First-principles data

Within r2SCAN with HSE06 band edges + a polaron self-interaction correction, magnesium substituting for titanium (MgTi) in tetragonal barium titanate (P4mm, no. 99) (remark: the perfect host is probably unstable at 0 K; a charge may not be stable) is found to have a zero phonon line (electron capture at charge -1) of 2.85 eV, a relaxation energy (electron capture at charge -1) of 1.03 eV, a mean phonon energy (electron capture at charge -1) of 53 meV, a lower bound on the Huang Rhys factor (electron capture at charge -1) of 19.3, a classical barrier to nonradiative capture (electron capture at charge -1) of 0.81 eV and an emission width at 300 K (electron capture at charge -1) of 0.63 eV. Within r2SCAN with HSE06 band edges, carbon substituting for nitrogen (CN) in monoclinic ordered In0.125Al0.875N (Cm, no. 8) (alloy with ordered site occupancy, 2a crystallographic site with 4 adjacent aluminum atoms, 1.92 Å away on average) (remark: this method missed its lab check on levels) is found to have a zero phonon line (electron capture at charge 0) of 2.77 eV, a relaxation energy (electron capture at charge 0) of 0.77 eV, a mean phonon energy (electron capture at charge 0) of 75 meV, a lower bound on the Huang Rhys factor (electron capture at charge 0) of 10.3, a classical barrier to nonradiative capture (electron capture at charge 0) of 1.29 eV and an emission width at 300 K (electron capture at charge 0) of 0.60 eV. Within DFT-HSE06, C on N's site in α-Si3N4 (P31c) (on the 2a site with 3 Si neighbours at a mean 1.73 Å) (remark: not checked against measurements) is found to have a zero phonon line (electron capture at charge 0) of 3.59 eV, a relaxation energy (electron capture at charge 0) of 0.94 eV, a mean phonon energy (electron capture at charge 0) of 93 meV, a lower bound on the Huang Rhys factor (electron capture at charge 0) of 10.1, a classical barrier to nonradiative capture (electron capture at charge 0) of 1.86 eV and an emission peak if radiative (electron capture at charge 0) of 2.65 eV. Within r2SCAN with HSE06 band edges, a tantalum interstitial (Ta_i) in cubic gallium arsenide (remark: a lower state may be missing) is found to have a zero phonon line (hole capture at charge +1) of 0.82 eV, a relaxation energy (hole capture at charge +1) of 0.22 eV, a mean phonon energy (hole capture at charge +1) of 22 meV, a lower bound on the Huang Rhys factor (hole capture at charge +1) of 10.0, a classical barrier to nonradiative capture (hole capture at charge +1) of 0.40 eV and an emission width at 300 K (hole capture at charge +1) of 0.26 eV. A ruthenium interstitial (Ru_i) in anatase titanium dioxide (I41/amd, no. 141) was studied in DFT-HSE06 (remark: a lower state may be missing; the guest may have taken a host atom's site; this method missed its lab check on levels), where its zero phonon line (electron capture at charge +5) equals 2.01 eV, its relaxation energy (electron capture at charge +5) equals 0.81 eV, its mean phonon energy (electron capture at charge +5) equals 83 meV, its lower bound on the Huang Rhys factor (electron capture at charge +5) equals 9.7, its classical barrier to nonradiative capture (electron capture at charge +5) equals 0.45 eV and its emission peak if radiative (electron capture at charge +5) equals 1.20 eV. H on O's site in HfZrO4 (P21) (an ordered alloy, on the 2a site with 2 Zr + 1 Hf + 1 O neighbours at a mean 2.21 Å) was studied in DD-RSH-CAM (remark: the carriers may be the host's own; a charge may not be stable; this method missed its lab check on levels), where its zero phonon line (hole capture at charge 0) equals 5.66 eV, its relaxation energy (hole capture at charge 0) equals 1.01 eV, its mean phonon energy (hole capture at charge 0) equals 67 meV, its lower bound on the Huang Rhys factor (hole capture at charge 0) equals 15.1, its classical barrier to nonradiative capture (hole capture at charge 0) equals 5.35 eV and its emission peak if radiative (hole capture at charge 0) equals 4.65 eV. A Ce-for-Ge substitution in zincblende GeSi (F-43m, cubic) was studied in r2SCAN with HSE06 band edges (remark: a charge may not be stable; not converged with the cell's size; not checked against measurements), where its zero phonon line (electron capture at charge 0) equals 0.65 eV. A chromium interstitial (Cr_i) in ceria (CeO2) was studied in DFT-HSE06 (remark: a lower state may be missing; this method missed its lab check on levels), where its zero phonon line (electron capture at charge +4) equals 2.15 eV, its relaxation energy (electron capture at charge +4) equals 1.00 eV, its mean phonon energy (electron capture at charge +4) equals 61 meV, its lower bound on the Huang Rhys factor (electron capture at charge +4) equals 16.5, its classical barrier to nonradiative capture (electron capture at charge +4) equals 0.33 eV and its emission peak if radiative (electron capture at charge +4) equals 1.14 eV. Within DD-RSH-CAM, iron substituting for indium (FeIn) in cubic ordered In0.75Al0.25As (P-43m, no. 215) (ordered alloy) (remark: this method missed its lab check on levels) is found to have a zero phonon line (electron capture at charge 0) of 0.76 eV, a relaxation energy (electron capture at charge 0) of 0.15 eV, a mean phonon energy (electron capture at charge 0) of 28 meV, a lower bound on the Huang Rhys factor (electron capture at charge 0) of 5.2, a classical barrier to nonradiative capture (electron capture at charge 0) of 0.63 eV and an emission peak if radiative (electron capture at charge 0) of 0.61 eV. Interstitial Co in zinc-blende ZnSe (F-43m) was studied in r2SCAN with HSE06 band edges (remark: a lower state may be missing), where its zero phonon line (electron capture at charge +2) equals 2.00 eV, its relaxation energy (electron capture at charge +2) equals 0.58 eV and its emission width at 300 K (electron capture at charge +2) equals 0.41 eV. Within DD-RSH-CAM, iridium substituting for gallium (IrGa) in rhombohedral indium gallium zinc oxide (R3m, no. 160) is found to have a zero phonon line (hole capture at charge 0) of 2.72 eV, a relaxation energy (hole capture at charge 0) of 0.88 eV, a mean phonon energy (hole capture at charge 0) of 75 meV, a lower bound on the Huang Rhys factor (hole capture at charge 0) of 11.8, a classical barrier to nonradiative capture (hole capture at charge 0) of 0.97 eV and an emission peak if radiative (hole capture at charge 0) of 1.84 eV. A nickel interstitial (Ni_i) in hexagonal lanthanum oxide (P-3m1, no. 164) was studied in r2SCAN with HSE06 band edges (remark: a lower state may be missing), where its zero phonon line (electron capture at charge +2) equals 2.77 eV, its relaxation energy (electron capture at charge +2) equals 1.33 eV, its mean phonon energy (electron capture at charge +2) equals 44 meV, its classical barrier to nonradiative capture (electron capture at charge +2) equals 0.39 eV and its emission width at 300 K (electron capture at charge +2) equals 0.68 eV. Interstitial Cr in α-GeSe (Pnma) was studied in DD-RSH-CAM (remark: a lower state may be missing; a less sure level; this method missed its lab check on levels), where its zero phonon line (hole capture at charge +1) equals 0.69 eV. Phosphorus substituting for niobium (PNb) in B-niobium pentoxide (C2/c, no. 15) was studied in r2SCAN with HSE06 band edges, where its zero phonon line (hole capture at charge -2) equals 3.63 eV, its relaxation energy (hole capture at charge -2) equals 0.85 eV, its mean phonon energy (hole capture at charge -2) equals 85 meV, its lower bound on the Huang Rhys factor (hole capture at charge -2) equals 10.0, its classical barrier to nonradiative capture (hole capture at charge -2) equals 2.27 eV and its emission width at 300 K (hole capture at charge -2) equals 0.66 eV. Indium substituting for tin (InSn) in rutile tin dioxide was studied in r2SCAN with HSE06 band edges + a polaron self-interaction correction (remark: this method missed its lab check on levels), where its zero phonon line (electron capture at charge 0) equals 2.00 eV, its relaxation energy (electron capture at charge 0) equals 1.02 eV, its mean phonon energy (electron capture at charge 0) equals 50 meV, its lower bound on the Huang Rhys factor (electron capture at charge 0) equals 20.5, its classical barrier to nonradiative capture (electron capture at charge 0) equals 0.23 eV and its emission width at 300 K (electron capture at charge 0) equals 0.62 eV. Within DFT-HSE06, antimony substituting for yttrium (SbY) in monoclinic Al3YN4 (Cm, no. 8) (ordered alloy) (remark: a charge may not be stable) is found to have a zero phonon line (hole capture at charge +1) of 2.63 eV, a relaxation energy (hole capture at charge +1) of 1.15 eV, a mean phonon energy (hole capture at charge +1) of 61 meV, a lower bound on the Huang Rhys factor (hole capture at charge +1) of 19.1, a classical barrier to nonradiative capture (hole capture at charge +1) of 0.47 eV and an emission peak if radiative (hole capture at charge +1) of 1.47 eV.